Calculated properties

Formula  Case  Functional  Remark  E<sub>bind</sub> of Br (isolated-atom reference, positive = stable against loss of the atom), same charge 0 with and without the atom [eV]  Br binding energy with respect to the isolated atom, Fermi energy at the valence-band edge of Si (positive if binding is favourable) [eV]  BE relative to gas-phase atomic Br (E<sub>F</sub> = (E<sub>C</sub> + E<sub>V</sub>)/2 of Si, positive = favorable binding) [eV]  Binding energy referenced to a single Br atom in vacuum (n-type limit with E<sub>F</sub> at the Si CBM, positive for exothermic binding) [eV]
Si dangling bond (backed by two O and one Si) with added Br near the interface of SiO2 on Si(110)  1.4 Å into the amorphous SiO2 from interface 1  HISS  one site in one model; the site was built around H, so may be tight; a lower structure may be missing; not checked against measurements  3.23  2.46  3.16  3.23